Simulation summary

We ran HSE06@PBE on thallium hexachlorostannate [Fm-3m, no. 225] (-1.5% biaxial strain in the (001) plane) and found that its theoretical Eg is 3.32 eV.

When RhPdAs [P-62m, no. 189] (+2% uniaxial strain along [0001]) is calculated with PBEsol, the volume per atom is 14.7 A^3/atom.